Computed values

lanthanum gold oxide (LaAuO) (No. 129), (101)-oriented surface, 7.0 Å film by r2SCAN => E$_{vac}$ − E$_{VBM}$ 4.04 eV
CdZn4SeTe4 (Imm2), (100) surface, 4.3 Å film by BEEF-vdW => E$_{vac}$ − E$_{VBM}$ 5.69 eV